DFT results

- WSiO4 in I41md: MACE-MPA-0 (machine-learned potential) lowest zone-center optical phonon frequency (negative if imaginary) 82.31 cm-1
- InF3 in R-3c, at 5 GPa: PET-MAD-S 1.6 (machine-learned potential) lowest zone-center optical phonon frequency (negative if imaginary) 85.27 cm-1
- CsP2BiSe6 in P21: PET-OMat-S (machine-learned potential) lowest zone-center optical phonon frequency (negative if imaginary) 20.48 cm-1
- CaSnHf2O6 in P4/mmm: SevenNet-l3i5 (machine-learned potential) lowest zone-center optical phonon frequency (negative if imaginary) -153.0 cm-1
- In5GaSb6 in P3m1: PET-OMat-S (machine-learned potential) lowest zone-center optical phonon frequency (negative if imaginary) 22.09 cm-1
- WP in P-6m2: PET-OMat-S (machine-learned potential) lowest zone-center optical phonon frequency (negative if imaginary) 357.2 cm-1
- PdNiSi2 in P4mm, at 3 GPa: PET-MAD-S 1.6 (machine-learned potential) lowest zone-center optical phonon frequency (negative if imaginary) 145.3 cm-1
- ZrVSi4 in P2/c: SevenNet-0 (machine-learned potential) lowest zone-center optical phonon frequency (negative if imaginary) 74.08 cm-1
- BaPd2As2 in P4/mmm: PET-OMat-S (machine-learned potential) (remark: doubtful: it relaxed to a cell whose proportions differ from the given one's by over 8%) lowest zone-center optical phonon frequency (negative if imaginary) 77.01 cm-1
- TiSnS4 in Imma: MACE-MPA-0 (machine-learned potential) lowest zone-center optical phonon frequency (negative if imaginary) -54.64 cm-1
- SnSiO4 in Cmmm, +1.5% biaxial strain in the (010) plane: GGA-PBEsol lowest zone-center optical phonon frequency (negative if imaginary) 158.4 cm-1, average electronic part of the relative permittivity 4.227, long-wavelength index of refraction (isotropic average) 2.056
- W6Mo in Fmmm: GFN1-xTB (tight binding) lowest zone-center optical phonon frequency (negative if imaginary) 45.67 cm-1
- Mg2SiO4 in P-3m1, -3% biaxial strain in the (10-10) plane: PET-OMat-S+D3(BJ) (machine-learned potential) lowest zone-center optical phonon frequency (negative if imaginary) 141.1 cm-1
- Mo2Zr2TiN5 in R-3m: MACE-MPA-0 (machine-learned potential) lowest zone-center optical phonon frequency (negative if imaginary) 52.26 cm-1
- MgCoGeO4 in Imma: MACE-MPA-0 (machine-learned potential) lowest zone-center optical phonon frequency (negative if imaginary) 115.9 cm-1
- LaFeSi in P4/nmm, -3% uniaxial strain along [001]: r²SCAN lowest zone-center optical phonon frequency (negative if imaginary) 97.48 cm-1